Formula, Symmetry, System, Method, Result
HfInS₂, R3̄m, -, PBEsol, elastic constant C13 6.79 GPa; elastic constant C33 98.73 GPa; elastic constant C44 2.76 GPa; Poisson's ratio (Hill average) 0.335
Mn6CN2, P-31m, at 10 GPa, PBEsol, elastic constant C13 222.2 GPa; elastic constant C33 457.4 GPa; elastic constant C44 148.4 GPa; largest spin moment on one atom 1.550 μB; Poisson's ratio (Hill average) 0.316; longitudinal speed of sound in a polycrystal 7.559 km/s
CdPt₂Al, P4/mmm, on the lattice of MgPt2Al, PBEsol, elastic constant C13 197.4 GPa; elastic constant C33 284.8 GPa; elastic constant C44 85.90 GPa; Poisson's ratio (Hill average) 0.374; longitudinal speed of sound in a polycrystal 4.512 km/s; transverse speed of sound in a polycrystal 2.024 km/s
Rb₂K₂HgP₂, R3̄m, -, r2SCAN, elastic constant C13 6.87 GPa; elastic constant C33 42.43 GPa; elastic constant C44 5.81 GPa; Poisson's ratio (Hill average) 0.286; longitudinal speed of sound in a polycrystal 2.959 km/s; transverse speed of sound in a polycrystal 1.620 km/s
W₂CoPt₉, P4/mmm, -, PBEsol, elastic constant C13 238.2 GPa; elastic constant C33 387.3 GPa; elastic constant C44 142.7 GPa; largest spin moment on one atom 1.868 μB; Poisson's ratio (Hill average) 0.329; longitudinal speed of sound in a polycrystal 4.608 km/s
ZnTiGa₂, P4/mmm, on the lattice of MgTiGa2, WC, elastic constant C13 42.27 GPa; elastic constant C33 163.7 GPa; elastic constant C44 49.33 GPa; Poisson's ratio (Hill average) 0.210; longitudinal speed of sound in a polycrystal 4.705 km/s; transverse speed of sound in a polycrystal 2.852 km/s
K2InBiBr6, R3, -, PBEsol, elastic constant C13 13.72 GPa; elastic constant C33 17.07 GPa; elastic constant C44 7.64 GPa; Poisson's ratio (Hill average) 0.368; longitudinal speed of sound in a polycrystal 2.402 km/s; transverse speed of sound in a polycrystal 1.099 km/s
Hg2Be3S4Se, I-4m2, -, r2SCAN, elastic constant C13 61.59 GPa; elastic constant C33 124.3 GPa; elastic constant C44 40.68 GPa; Poisson's ratio (Hill average) 0.302; longitudinal speed of sound in a polycrystal 4.723 km/s; transverse speed of sound in a polycrystal 2.513 km/s
V₂CrRh₉, P4/mmm, on the lattice of V2CrCo9, r2SCAN, elastic constant C13 648.0 GPa; elastic constant C33 1107 GPa; elastic constant C44 473.1 GPa; largest spin moment on one atom 1.541 μB; Poisson's ratio (Hill average) 0.307; longitudinal speed of sound in a polycrystal 9.409 km/s
NbAu2, P6/mmm, -, PBEsol, elastic constant C13 97.71 GPa; elastic constant C33 428.1 GPa; elastic constant C44 44.67 GPa; Poisson's ratio (Hill average) 0.340; longitudinal speed of sound in a polycrystal 4.386 km/s; transverse speed of sound in a polycrystal 2.160 km/s
InBPSb, P3m1, -, r2SCAN, elastic constant C13 27.42 GPa; elastic constant C33 211.1 GPa; elastic constant C44 36.38 GPa; Poisson's ratio (Hill average) 0.233; Vickers hardness (empirical estimate) 7.572 GPa; longitudinal speed of sound in a polycrystal 5.219 km/s
Sr₃Bi₂S₄Te₂, R3̄m, -, r²SCAN+D3(BJ), elastic constant C13 22.28 GPa; elastic constant C33 47.19 GPa; elastic constant C44 22.46 GPa; Poisson's ratio (Hill average) 0.242
ZrTiPd₂Si₂, P4̄m2, -, N12, elastic constant C13 129.3 GPa; elastic constant C33 214.6 GPa; elastic constant C44 74.79 GPa; Poisson's ratio (Hill average) 0.332; longitudinal speed of sound in a polycrystal 5.998 km/s; transverse speed of sound in a polycrystal 3.011 km/s
CoPt₄Ni₂Cu, P4mm, -, PBEsol, elastic constant C13 197.7 GPa; elastic constant C33 309.2 GPa; elastic constant C44 130.4 GPa; largest spin moment on one atom 1.940 μB; Poisson's ratio (Hill average) 0.316; longitudinal speed of sound in a polycrystal 4.851 km/s
MgCd₃Zn₂Se₆, P3m1, -, PBEsol, elastic constant C13 38.38 GPa; elastic constant C33 96.82 GPa; elastic constant C44 14.31 GPa; Poisson's ratio (Hill average) 0.357; longitudinal speed of sound in a polycrystal 3.865 km/s; transverse speed of sound in a polycrystal 1.825 km/s
InAlPAs, P3m1, -, PBEsol, elastic constant C13 37.00 GPa; elastic constant C33 140.2 GPa; elastic constant C44 27.46 GPa; Poisson's ratio (Hill average) 0.289; Vickers hardness (empirical estimate) 5.080 GPa; longitudinal speed of sound in a polycrystal 5.150 km/s
MnRu₅Ga₄, P4/mmm, -, r2SCAN, elastic constant C13 163.8 GPa; elastic constant C33 338.2 GPa; elastic constant C44 130.0 GPa; largest spin moment on one atom 3.274 μB; Poisson's ratio (Hill average) 0.284; longitudinal speed of sound in a polycrystal 5.967 km/s
Nb₃VSe₈, P6̄m2, -, r²SCAN+D3(BJ), elastic constant C13 13.47 GPa; elastic constant C33 41.12 GPa; elastic constant C44 12.97 GPa; largest spin moment on one atom 1.211 μB; Poisson's ratio (Hill average) 0.246
LaNi₂O₄, I4₁/a, -, PBEsol, elastic constant C13 133.2 GPa; elastic constant C33 383.6 GPa; elastic constant C44 56.13 GPa; largest spin moment on one atom 0.399 μB; Poisson's ratio (Hill average) 0.368; longitudinal speed of sound in a polycrystal 5.956 km/s
ordered Mg₀.₅Zn₀.₅Se, R3m, -, PBEsol, elastic constant C13 35.42 GPa; elastic constant C33 97.49 GPa; elastic constant C44 15.40 GPa; Poisson's ratio (Hill average) 0.340; longitudinal speed of sound in a polycrystal 4.373 km/s; transverse speed of sound in a polycrystal 2.155 km/s
HgZnS2, P63mc, -, LDA, elastic constant C13 53.91 GPa; elastic constant C33 133.8 GPa; elastic constant C44 21.90 GPa; Poisson's ratio (Hill average) 0.353; longitudinal speed of sound in a polycrystal 4.052 km/s; transverse speed of sound in a polycrystal 1.929 km/s
SrZrTeO₆, P312, -, PBEsol, elastic constant C13 51.47 GPa; elastic constant C33 91.24 GPa; elastic constant C44 37.97 GPa; median energy of the optical transitions 8.609 eV; Poisson's ratio (Hill average) 0.302; longitudinal speed of sound in a polycrystal 5.431 km/s
SrLiSb, P63/mmc, -, HSE06, elastic constant C13 19.17 GPa; elastic constant C33 50.92 GPa; elastic constant C44 30.16 GPa; Poisson's ratio (Hill average) 0.176; longitudinal speed of sound in a polycrystal 4.173 km/s; transverse speed of sound in a polycrystal 2.618 km/s
Pb₂CdSnSe₄, R3̄m, -, r2SCAN, elastic constant C13 42.52 GPa; elastic constant C33 82.02 GPa; elastic constant C44 29.54 GPa; Poisson's ratio (Hill average) 0.314; longitudinal speed of sound in a polycrystal 3.460 km/s; transverse speed of sound in a polycrystal 1.803 km/s
ScInAl₂O₆, P3̄m1, -, PBEsol, elastic constant C13 143.9 GPa; elastic constant C33 314.8 GPa; elastic constant C44 124.4 GPa; Poisson's ratio (Hill average) 0.292; longitudinal speed of sound in a polycrystal 8.275 km/s; transverse speed of sound in a polycrystal 4.483 km/s
NbCu₂, I4/mmm, -, PBEsol, elastic constant C13 149.8 GPa; elastic constant C33 219.3 GPa; elastic constant C44 111.8 GPa; Poisson's ratio (Hill average) 0.343; longitudinal speed of sound in a polycrystal 5.317 km/s; transverse speed of sound in a polycrystal 2.601 km/s
RbTlSc2Te4, P-6m2, -, GAM, elastic constant C13 16.15 GPa; elastic constant C33 50.03 GPa; elastic constant C44 13.68 GPa; Poisson's ratio (Hill average) 0.269; longitudinal speed of sound in a polycrystal 3.002 km/s; transverse speed of sound in a polycrystal 1.688 km/s
V3In, P4/mmm, -, vdW-DF2, elastic constant C13 85.62 GPa; elastic constant C33 154.9 GPa; elastic constant C44 61.24 GPa; Poisson's ratio (Hill average) 0.290; longitudinal speed of sound in a polycrystal 5.342 km/s; transverse speed of sound in a polycrystal 2.904 km/s
TiAg₂Al, P4/mmm, -, HSE06, elastic constant C13 95.45 GPa; elastic constant C33 111.3 GPa; elastic constant C44 72.21 GPa; largest spin moment on one atom 1.128 μB; Poisson's ratio (Hill average) 0.322; longitudinal speed of sound in a polycrystal 4.735 km/s
MnCo₃Pt₂Ni₂, P4̄m2, -, LDA, elastic constant C13 165.6 GPa; elastic constant C33 301.4 GPa; elastic constant C44 151.5 GPa; largest spin moment on one atom 2.771 μB; magnetocrystalline anisotropy (positive for an easy axis) -0.200 meV/atom; magnetocrystalline anisotropy per volume (positive for an easy axis) -2.786 MJ/m³
Ba₂SBr₂, R3̄m, -, BEEF-vdW, elastic constant C13 8.23 GPa; elastic constant C33 15.94 GPa; elastic constant C44 4.41 GPa; Poisson's ratio (Hill average) 0.292
B₄P₃As, P3m1, -, GFN1-xTB (tight binding), elastic constant C13 41.73 GPa; elastic constant C33 413.9 GPa; elastic constant C44 112.6 GPa; Poisson's ratio (Hill average) 0.170; Vickers hardness (empirical estimate) 20.57 GPa; longitudinal speed of sound in a polycrystal 9.784 km/s